First-principles data

When the LaO₂(010) surface (P1̄, #2) (slab thickness = 12.7 Å) is calculated with HSE06, the density of states within about 0.2 eV of the Fermi energy is 0.505 states/eV per atom.
When the Cu₅YLa₄(110) surface (P4/mmm, #123) (slab thickness = 7.5 Å) is calculated with PBEsol, the density of states within about 0.2 eV of the Fermi energy is 1.047 states/eV per atom.
We ran r²SCAN on Al₃CuRh₂ (P4/mmm, #123) and found that its density of states within about 0.2 eV of the Fermi energy is 0.220 states/eV per atom.
We ran PBEsol on a (110)-oriented slab of Pd₃PtW₂ (slab thickness of about 9 Å, indexed in the ordered cell, Pd atoms nearest the surface replaced with Ag) and found that its density of states within about 0.2 eV of the Fermi energy is 0.600 states/eV per atom.